Compound & System & Functional & Remark & Result \\
\hline
wurtzite AlN & (Y$_{Al}$ + V$_{Al}$) complex, charge 0, spin 3/2, about Cs symmetry, nucleus: N with 3 Al at 1.87 to 1.89 Å, with the most spin, mean of 2 alike & hybrid DFT (HSE06) & - & l = 1 component of the spin population in the atom's PAW sphere 0.514 electrons \\
clean MgO(100) & surface Mg atom (bonded to 5 O; 2.2 Å below the adsorbate-free surface's top heavy atom) beside intact adsorbed TaCl5, at a coverage of 0.71/nm² & PBEsol ΔSCF on r²SCAN+rVV10 geometries & its lab check passed, but had no case like this; a bond of the surface opens & Mg 2p3/2 core-level shift with respect to the substrate line 0.40 eV \\
*MoCl$_5$ + *SiH$_3$ → *MoCl$_4$ + *SiH$_3$Cl on Si-terminated Mo$_5$Si$_3$(110) & - & harmonic transition-state theory on rev-vdW-DF2 & this method missed its lab check on barriers; a bond is so stretched that an adsorbate may be little more than its pieces; a much lower path may exist; only an estimate, as no saddle converged; further bonds break past the saddle & log10 of the reverse rate constant in s⁻¹ at 300 °C, per site at unit coverages -10.4 \\
CH$_3$OH* → CH$_2$OH* + H* step on the (10$\bar{1}$5) facet of Ru precovered with 0.6 p-cymene per nm² & 1.69 nm² cell, cymene: p-cymene & harmonic transition-state theory on rev-vdW-DF2 & this method missed its lab check on clean surfaces' barriers; the search may have missed a lower arrangement of the layer & log10 k$_f$(200 °C) in s⁻¹ 9.7; log10 k$_f$(300 °C) in s⁻¹ 10.1; log10 k$_f$(400 °C) in s⁻¹ 10.4; log10 of the reverse rate constant in s⁻¹ at 300 °C, per site at unit coverages 4.4 \\